First-principles data

HfCo2Si2 (space group I4/mmm), (001) surface, ending in Hf over Si by r2SCAN meta-GGA -> vacuum work function 3.04 eV
tungstenite (WS2) (space group P63/mmc), Bi_S center by r²SCAN+rVV10 with HSE06 band edges -> unpaired-electron count n_unp at a net charge of 0 1, unpaired-electron count n_unp at a net charge of -1 0.00
Cs3IO5 (space group Cmcm), F on O's site, site 8g at 0.19 0.75 0.25 by r²SCAN with HSE06 band edges -> unpaired-electron count n_unp at a net charge of +1 0.00, unpaired-electron count n_unp at a net charge of 0 1, unpaired-electron count n_unp at a net charge of -1 0.00
KLaFe(CN)6 (space group P-31c), (10-11) surface, ending in half a plane of FeN2 over K, from the bulk band edges by HSE06 hybrid DFT -> electron affinity χ 1.46 eV
W5Si3 (space group I4/mcm), dilute Rh impurity by r2SCAN meta-GGA (remark: it replaces W; with a chemical potential of 0.0 eV for the replaced atom) -> solution energy relative to the elemental solute -0.30 eV
monoclinic SiP2O7 (space group P21/c), (001) slab, O termination above P by r2SCAN meta-GGA -> surface energy 0.81 J m-2
LaCaSb4 (space group Cmmm), (001) slab, half a layer of Ca termination above 2 Sb by r²SCAN+rVV10 -> surface energy 0.65 J m-2
NiAs-type NiBi (space group P63/mmc), (20-21) surface, ending in half a plane of Ni over Bi by r2SCAN meta-GGA -> azimuthally averaged tensile surface stress 1.1 N/m
MgHg3Se4 (space group P-43m), (110) surface, ending in MgHgSe2 over Hg2Se2, from the bulk band edges by r²SCAN+rVV10 -> electron affinity χ 5.42 eV
α-GaGeTe, V_Te center by r²SCAN+rVV10 with HSE06 band edges -> unpaired-electron count n_unp at a net charge of 0 0.00, unpaired-electron count n_unp at a net charge of -1 1, unpaired-electron count n_unp at a net charge of -2 0.00
InMgYS4 (space group Imma), N_S center, 8i site at (0.24, 0.25, 0.01), under the growth conditions most favorable for the defect by r²SCAN with HSE06 band edges (remark: further charges may be stable) -> ΔE_f(q = +3) with the Fermi energy at the VBM 1.27 eV, ΔE_f(q = +2) with the Fermi energy at the VBM 1.92 eV, ΔE_f(q = +1) with the Fermi energy at the VBM 2.77 eV, ΔE_f(q = -1) with the Fermi energy at the VBM 3.65 eV
CdMg5S6 (space group C2/m), Al_Mg center, 2a site at x = 0, y = 0, z = 0, growth conditions giving the lowest defect formation energy by r²SCAN with HSE06 band edges -> ΔE_f(q = +1) with the Fermi energy at the VBM -1.48 eV, ΔE_f(q = 0) with the Fermi energy at the VBM 1.57 eV